Q: What does DFT-LDA give for CdHg3S4 (P-43m) (+3% biaxial strain in the (110) plane, other dimensions held)?
A: The theoretical band gap is 0.0 eV.

Q: What does DFT (PBEsol) give for MnFe5Pt6 (Cmmm) (remark: not the ground state; without LO-TO splitting)?
A: The highest zone-center phonon is 269 cm-1.

Q: What does DFT (PBEsol) give for Ru3GaGe2 (P6/mmm) (P6/mmm order with 60% unlike pairs)?
A: The density of states within about 0.4 eV of the Fermi level is 1.038 states/eV per atom.

Task: estimate the HSE06+D3(BJ) result for C6H12N4O8Sn (P-1).
Answer: theoretical band gap 4.1 eV

Task: estimate the DFT (PBEsol) result for KCdCrBr6 (P312) (+1% biaxial strain in the (0001) plane, other dimensions held).
Answer: largest spin moment on one atom 2.881 μB, energy relative to the unstrained cell 0.958 meV/atom and mean in-plane stress, positive in tension 0.510 GPa

Task: estimate the r2SCAN+rVV10 result for H4MnAs3NS6 (R3) (+0.75% biaxial strain in the (0001) plane).
Answer: electron effective mass 0.85 m_e

Q: What does GAM give for Pt3Ni4Si (P4/mmm) (at 9 GPa)?
A: The density of states within about 0.2 eV of the Fermi level is 0.984 states/eV per atom, the spin polarisation near the Fermi level is -51.33 % and the largest spin moment on one atom is 0.792 μB.

Q: What does DFT (PBEsol) give for CrPd8 (I4/mmm) (spins alternating (001) planes) (remark: doubtful)?
A: The energy relative to the ferromagnetic start is -23.21 meV per Cr atom.

Q: What does r2SCAN meta-GGA give for Ti6MnCo (I4/mmm) (at 1.5 GPa)?
A: The density of states within about 0.2 eV of the Fermi level is 1.091 states/eV per atom.

Q: What does LAK give for LaFe2Ga (P63/mmc) (on the lattice of LaFe2Si)?
A: The density of states within about 0.2 eV of the Fermi level is 0.633 states/eV per atom, the spin polarisation near the Fermi level is 8.13 % and the largest spin moment on one atom is 2.552 μB.

Q: What does PET-OMat-S (machine-learned potential) give for Hf3FeIr2 (P4/mmm) (+1.2% biaxial strain in the (001) plane)?
A: The energy relative to the unstrained cell is 2.610 meV/atom and the mean in-plane stress, positive in tension is 2.199 GPa.

Task: estimate the r2SCANh result for BaGaCuS3 (Cmcm).
Answer: theoretical smallest direct gap 0.636 eV